Zn3CdMg2O6 [#156] | GGA-PBEsol | me*: 0.21 m₀
ScBN2 [#156] | GGA-PBEsol (remark: doubtful) | me*: 0.94 m₀
PtTi2Ba4O10 [#64], +3% [010] uniaxial strain | r²SCAN (remark: doubtful) | me*: 1.58 m₀
Sn2Cs2Cl3I3 [#115] | GGA-PBEsol | me*: 0.23 m₀
Ge2SSe3 [#5], +1.2% biaxial strain parallel to (001) | GGA-PBEsol | me*: 0.56 m₀
Mo2SSe2Te [#6] | DFT-LDA (remark: doubtful) | me*: 0.67 m₀
HfSi3C4 [P3m1], at 6 GPa | GGA-PBE | me*: 0.44 m₀
Cu2AlGaS4 [I-4], -3% biaxial strain in the (001) plane, other dimensions held | GGA-PBE | me*: 0.20 m₀
Pb2LiO6I [#225] | GGA-PBEsol | me*: 0.85 m₀
TaLi5O5 [#12], under uniaxial strain of +1.6% in the [100] direction, other dimensions fixed | optB88-vdW (remark: doubtful) | me*: 1.01 m₀
LuCs3Cl3Br3 [#160], at 1 GPa | GGA-PBEsol | me*: 0.39 m₀
anatase-type SnO2 | PBE+D3 | me*: 0.22 m₀ [experiment: SnO2 (P42/mnm): electron mass = 0.3 m_e (density-of-states)]
BiAuBr4 [#65] | DFT-LDA | me*: 0.32 m₀
beta-GeBr4, at 2 GPa | rev-vdW-DF2 (remark: doubtful) | me*: 0.64 m₀
NaMnBi [P4/nmm], +1.5% biaxial strain in the (110) plane | TASK | me*: 1.33 m₀
Cd3Zn3S5Se [P3m1] | GGA-PBE | me*: 0.13 m₀